the aqueous cleavage of the Nb-O bond of NbO(OH)2-ONbO(OH)2 (a cluster model of Nb2O5) by acid hydrolysis with H3O⁺, 3 further explicit waters, etchant at 1 mol/L, hydrolysis by B3LYP-D4/C-PCM (remark: this method missed its lab check; the metal has fewer neighbors than in many solids, so may react far more easily than its film; the metal may hold too few waters; ωB97M-V's barriers on metals are below measured ones; forms with a further bridge, which can be much lower, were left out) => Gibbs energy change at 25 °C on going from the structure at the foot of the ωB97M-V barrier to the one at its top 26.7 kJ mol⁻¹
hydrolysis of the Ge-Ge bond in GeH$_{2}$(GeH$_{3}$)-GeH$_{3}$ (a cluster model of germanium) in aqueous solution, no further explicit waters, etchant at 1 mol/L, direct path with no adduct by B3LYP-D4/C-PCM (remark: this method missed its lab check; ωB97M-V's barriers for Ge and SiGe are far above those from measured etch rates) => Gibbs energy change at 25 °C on going from the structure at the foot of the ωB97M-V barrier to the one at its top 201.9 kJ mol⁻¹
Si–C bond scission by water in the low-k SiOCH cluster model Si(OH)$_{3}$–CH$_{3}$ under aqueous conditions, 1 further explicit water, in pure water, direct path with no adduct by B3LYP-D4/C-PCM (remark: this method missed its lab check) => Gibbs energy change at 25 °C on going from the structure at the foot of the ωB97M-V barrier to the one at its top 225.8 kJ mol⁻¹
aqueous Si(OH)F$_{2}$-OSiH$_{3}$ + OH⁻ reaction (Si–O cleavage, SiO$_{2}$ cluster model), 2 further explicit waters, etchant at 1 mol/L, associative path by B3LYP-D4/C-PCM (remark: this method missed its lab check) => Gibbs energy change at 25 °C on going from the structure at the foot of the ωB97M-V barrier to the one at its top 49.6 kJ mol⁻¹